Calculated properties

formula; case; theory; remark; result
initially bare amorphous InGaZnO4, then with 6.0 HCl per nm² added; recoil ejection of ZnCl from the surface, ZnCl launched outward along the surface normal with 4.814 eV, all its atoms at one velocity, 1 Zn-O and 2 Zn-Cl surface bonds, Zn 1.76 Å below the highest atom, 1.16 nm² cell at 0 K, single run, the outgoing fragment being the kicked atoms with any ligands still hanging on, minus any that broke away; r²SCAN molecular dynamics; "may be off, as the trajectory didn't conserve energy well; a learned potential made the glass"; "magnetic moment within the departing fragment's atomic spheres (at 17.8 fs) 0.00 μB; magnetic moment within the departing fragment's atomic spheres (at 35.8 fs) 0.00 μB; magnetic moment within the departing fragment's atomic spheres (at 55.3 fs) 0.00 μB; magnetic moment within the departing fragment's atomic spheres (at 79.3 fs) 0.00 μB; magnetic moment within the departing fragment's atomic spheres (at 106.3 fs) 0.00 μB; magnetic moment within the departing fragment's atomic spheres (at 139.3 fs) 0.00 μB"
Si(111), with one H on each top Si atom, then modified (added HCl: 5.2 per nm²); recoil ejection of SiCl3 from the surface, kick along the outward normal to the group SiCl3 as a whole, which has 1 Si-Si bond to the surface and whose Si lies 1.72 Å below the highest atom, 1.15 nm² cell at 0 K, one trajectory after a recoil of 6.102 eV, the departing fragment being the kicked atoms with any ligands that hung on them, less any that have broken away; r²SCAN molecular dynamics; -; magnetic moment within the departing fragment's atomic spheres (at 185.59 fs) 0.00 μB
α-Al2O3(0001) slab with O exchanged for 2 F at a density of 5.1 per nm², starting from the clean surface; recoil ejection of AlF from the surface, single trajectory, E_recoil = 16.07 eV, AlF with its bridging ligands kicked collectively along the outward normal, 2 Al–O + 2 Al–F + 1 F–Al bonds to the surface, Al depth 1.70 Å below the top atom, cell area 1.37 nm², 0 K, leaving fragment = kicked atoms + ligands still attached − any lost; r²SCAN molecular dynamics; -; "magnetic moment within the departing fragment's atomic spheres (at 6.69 fs) 0.00 μB; magnetic moment within the departing fragment's atomic spheres (at 14.1 fs) 0.00 μB; magnetic moment within the departing fragment's atomic spheres (at 24.62 fs) 0.00 μB; magnetic moment within the departing fragment's atomic spheres (at 35.84 fs) 0.26 μB; magnetic moment within the departing fragment's atomic spheres (at 49.77 fs) 0.32 μB; magnetic moment within the departing fragment's atomic spheres (at 63.32 fs) 0.30 μB"
m-HfO2(-111) (bare, then O exchanged for 2 Cl, 0.8/nm²); recoil ejection of HfCl from the surface, 19.76 eV recoil along the outward surface normal applied to HfCl as a unit, bridging ligands included, 6 Hf-O and 1 Cl-Hf surface bonds, Hf 2.45 Å beneath the topmost atom, 1.31 nm² supercell, T = 0 K, single MD trajectory, fragment taken as the kicked atoms with any ligands carried along, less any that detached; r²SCAN molecular dynamics; -; "magnetic moment within the departing fragment's atomic spheres (at 13.88 fs) 0.00 μB; magnetic moment within the departing fragment's atomic spheres (at 25.47 fs) 0.00 μB; magnetic moment within the departing fragment's atomic spheres (at 40.42 fs) 0.00 μB; magnetic moment within the departing fragment's atomic spheres (at 56.65 fs) 0.00 μB; magnetic moment within the departing fragment's atomic spheres (at 73.54 fs) 0.00 μB; magnetic moment within the departing fragment's atomic spheres (at 93.47 fs) 0.00 μB"
initially clean Mo(110) surface with H at a coverage of 1.2 × 10¹⁴ cm⁻²; recoil ejection of MoH from the surface, MoH with its shared ligands kicked outward normal to the surface, its Mo bonded to 10 surface Mo atoms and its H atoms making 2 bonds to surface Mo, Mo 1.11 Å under the uppermost atom, 0.84 nm², 0 K, one run at 7.852 eV recoil, fragment being the kicked atoms carrying any ligands that held on, minus any that split away; r²SCAN molecular dynamics; -; "magnetic moment within the departing fragment's atomic spheres (at 13.99 fs) 0.00 μB; magnetic moment within the departing fragment's atomic spheres (at 27.19 fs) 2.20 μB; magnetic moment within the departing fragment's atomic spheres (at 44.79 fs) 3.26 μB; magnetic moment within the departing fragment's atomic spheres (at 62.39 fs) 3.74 μB; magnetic moment within the departing fragment's atomic spheres (at 82.19 fs) 4.14 μB; magnetic moment within the departing fragment's atomic spheres (at 108.59 fs) 4.34 μB"
initially clean Al(111) surface with Cl at a coverage of 14.5 × 10¹⁴ cm⁻²; recoil ejection of AlCl from the surface, kick along the outward normal to the group fragment of 1 Al and 1 Cl as a whole with ligands that it shared with its neighbours, which has 8 Al-Al and 1 Cl-Al bonds to the surface and whose Al lies 5.68 Å below the highest atom, 0.83 nm² cell at 0 K, one trajectory after a recoil of 11.31 eV, the departing fragment being the kicked atoms with any ligands that hung on them, less any that have broken away; r²SCAN molecular dynamics; -; "magnetic moment within the departing fragment's atomic spheres (at 114.27 fs) 0.00 μB; magnetic moment within the departing fragment's atomic spheres (at 183.5 fs) 0.00 μB; magnetic moment within the departing fragment's atomic spheres (at 231.84 fs) 0.00 μB; magnetic moment within the departing fragment's atomic spheres (at 266.79 fs) 0.00 μB; magnetic moment within the departing fragment's atomic spheres (at 305.74 fs) 0.00 μB; magnetic moment within the departing fragment's atomic spheres (at 344.7 fs) 0.00 μB"
rearranged form of amorphous SiO2 with OH; recoil ejection of Si from the surface, kick along the outward normal to the Si atom and not to its ligands, which has 4 Si-O bonds to the surface or its ligands and lies 2.57 Å below the highest atom, 1.45 nm² cell at 0 K, one trajectory after a recoil of 29.8 eV, the departing fragment being the kicked atoms with any ligands that hung on them, less any that have broken away; r²SCAN molecular dynamics; a learned potential made the glass; "magnetic moment within the departing fragment's atomic spheres (at 5.92 fs) 0.00 μB; magnetic moment within the departing fragment's atomic spheres (at 12.6 fs) 0.39 μB; magnetic moment within the departing fragment's atomic spheres (at 19.4 fs) 0.26 μB; magnetic moment within the departing fragment's atomic spheres (at 27.54 fs) 0.30 μB; magnetic moment within the departing fragment's atomic spheres (at 35.98 fs) 0.32 μB; magnetic moment within the departing fragment's atomic spheres (at 45.77 fs) 0.31 μB"
GaN(0001) with 0.75 ML Cl (three per four top-layer Ga atoms); recoil ejection of Ga from the surface, kick along the outward normal to the Ga atom, which has 3 Ga-N and 2 Ga-Cl bonds to the surface and lies 2.12 Å below the highest atom, 1.05 nm² cell at 0 K, one trajectory after a recoil of 7.093 eV, the departing fragment being the kicked atoms with any ligands that hung on them, less any that have broken away; r²SCAN molecular dynamics; may be off, as the trajectory didn't conserve energy well; "magnetic moment within the departing fragment's atomic spheres (at 13.47 fs) 0.00 μB; magnetic moment within the departing fragment's atomic spheres (at 25.66 fs) 0.00 μB; magnetic moment within the departing fragment's atomic spheres (at 48.11 fs) 0.00 μB; magnetic moment within the departing fragment's atomic spheres (at 81.8 fs) 0.00 μB; magnetic moment within the departing fragment's atomic spheres (at 123.9 fs) 0.00 μB; magnetic moment within the departing fragment's atomic spheres (at 180.04 fs) 0.00 μB"